{"compound": "CaY₂ZrO₆", "space_group": "R3", "system": "Y-site vacancy (VY), 3a site at (0, 0, 0.72)", "method": "HSE06", "ε(+/0) − E_v [eV]": 1.21, "donor ionization energy (+/0) [eV]": 5.02}